Computed values

HSE06 on r2SCAN geometries predicts that a Ga atom (bonded to 4 O; 3.89 Å from the defect) at interstitial H (charge -1; as a hydroxyl; nearest metals Zn at 2.2 Å, Zn at 2.3 Å, In at 2.5 Å, Zn at 2.7 Å and Zn at 2.9 Å) in a-InGaZnO (In:Ga:Zn = 1:1:4) (remark: such values missed their lab check; a learned potential made the glass; metals trap two of the electrons, and in HSE06 such forms are almost never as stable as charge +1; includes a lasting rearrangement of the glass) has a quadrupole coupling C_Q of ⁷¹Ga of 15.2 MHz.
ωB97M-V//ωB97X-D3(BJ) gives the gas-phase oxidative addition Rh(Me-amd)(CO)2 + H2 → RhH2(Me-amd)(CO)2 (Me-amd: N,N'-dimethylacetamidinate) (remark: this method missed its lab check on transition metals' reaction enthalpies) a reaction enthalpy at 298 K of 27.1 kJ/mol, a Gibbs energy of reaction at 100 °C and 1 bar of 69.0 kJ/mol, a Gibbs energy of reaction at 200 °C and 1 bar of 81.1 kJ/mol, a Gibbs energy of reaction at 300 °C and 1 bar of 93.4 kJ/mol and a Gibbs energy of reaction at 400 °C and 1 bar of 105.8 kJ/mol.